Compound  Symmetry  System  Method  Remark  Formation energy [eV]
Sc3AuO  I4/mcm  neutral Au vacancy, 30-atom supercell, referenced to the pure elements  vdW-DF-cx  doubtful: it includes the strain energy of another functional's geometry  4.2
TaW3S2Se6  P-6m2  neutral S-on-Se antisite defect (site 2 of 3), 48-atom supercell, referenced to the pure elements  rVV10  -  -0.6